{"formula": "Cr2B", "sg": "I4/mcm", "xc": "DFT-PBEsol", "DOS near EF (about ±0.2 eV) [states/eV per atom]": 0.863}
{"formula": "VNbFe4", "sg": "F-43m", "xc": "DFT-r2SCAN", "remark": "doubtful: the cells may be in different spin or electronic states, so their differences needn't come from the stated change", "DOS near EF (about ±0.2 eV) [states/eV per atom]": 0.674, "spin polarization near the Fermi level [%]": 35.25, "modulus of rigidity (Hill average) [GPa]": 100.8, "aggregate Young's modulus Y (VRH) [GPa]": 252.0, "second-order elastic constant C11 [GPa]": 283.7, "second-order elastic constant C12 [GPa]": 109.8}